Calculated properties

compound, symmetry, case, theory, remark, result, observed
orthorhombic IrMnZr, Imma, -, DFT (r2SCAN), doubtful: it includes the strain energy of another functional's geometry, formation energy -0.69 eV per atom, -
trigonal palladium metaarsenate, P-31m, "biaxial ε∥ = +0.5%, (10-10) plane", DFT (r2SCAN), -, volume 10.6 Å³ per atom, -
rhombohedral CdK4As2, R-3m, -, LAK, doubtful: it includes the strain energy of another functional's geometry, formation energy -0.54 eV per atom, -
tetragonal AgPdV2, P4/mmm, -, RPA@r2SCAN, -, formation energy 0.08 eV per atom, -
rhombohedral Bi2Sb2Te3, R-3m, -, DFT (LDA), -, bulk modulus 44 GPa, -
CrN, I4/mmm, -, PBEsol+DMFT, -, largest lasting moment of a d shell in the paramagnet 2.761 μB; largest instantaneous moment of a d shell 2.986 μB, -
rhombohedral HoNaO2, R-3m, -, hybrid DFT (HSE06), -, calculated band gap 5.40 eV, -
monoclinic C10H6Tl2F4N4, C2/m, -, DD-r2SCANH, -, calculated band gap 4.12 eV, -
hexagonal Fe4BaO7, P63/m, +0.75% [1-100] uniaxial strain, DFT (PBEsol), not the ground state, net magnetic moment 1.00 μB per atom, -
monoclinic iron oxychloride, P2/c, -, LDA+U, -, net magnetic moment 0.00 μB per atom, -
cubic RuMg2H6, Fm-3m, -, DFT (PBEsol), -, calculated smallest direct gap 3.002 eV, -
cubic AlCoRhMn, F-43m, -, HSE12s, doubtful, longitudinal speed of sound in a polycrystal 5.329 km/s; transverse speed of sound in a polycrystal 2.858 km/s; elastic Debye temperature 395.3 K, -
tetragonal NiMnCo2Fe6, P4mm, "P4mm-type order, 0% pairs of dissimilar atoms", DFT (r2SCAN), -, density of states within about 0.4 eV of the Fermi level 0.541 states/eV per atom; spin polarisation near the Fermi level -48.85 %; largest spin moment on one atom 3.399 μB, -
rhombohedral Lu2C, R-3m, -, CHGNet 0.3.0 (machine-learned potential), -, volume 21.2 Å³ per atom, -
tetragonal Mo5Ti3, P4/mmm, -, optB88-vdW, -, density of states within about 0.2 eV of the Fermi level 1.019 states/eV per atom, -
rhombohedral lanthanum chromite, -, "+3% (10-10) biaxial strain, out-of-plane dimension fixed", DFT (PBEsol), -, "largest spin moment on one atom 2.604 μB; energy relative to the unstrained cell 22.88 meV/atom; mean in-plane stress, positive in tension 10.76 GPa", "unstrained LaCrO3 (Pnma): ordered moment = 2.45 μB (for Cr, 4.2 K)"